Computed values

According to HSE06 + spin-orbit coupling, conduction electrons in CsLiSO4 (lithium cesium sulfate) (space group #62) has a Seebeck coefficient S at T = 900 K and doping concentration 1e+18 cm⁻³ of -550 uV/K, a Seebeck coefficient S at T = 900 K and doping concentration 1e+19 cm⁻³ of -353 uV/K and a Seebeck coefficient S at T = 900 K and doping concentration 1e+20 cm⁻³ of -170 uV/K. At the r2SCAN+rVV10 level, calcium tin sulfide (Ca3Sn2S7) (space group #173) shows a single-axis rms displacement u_rms (Ca, 0 K) of 0.055 Å, a single-axis rms displacement u_rms (Sn, 0 K) of 0.040 Å and a single-axis rms displacement u_rms (S, 0 K) of 0.055 Å. At the DFT-r2SCAN level, LiBC (lithium borocarbide) (space group #194) shows an average self-force constant of Li of 64 N/m, an average self-force constant of B of 454 N/m and an average self-force constant of C of 448 N/m. At the DFT-r2SCAN level, SrAu3In3 intermetallic (space group #59) shows a SC transition temperature (mu star = 0.10) of 0.49 K and a SC transition temperature (mu star = 0.16) of 0.00 K.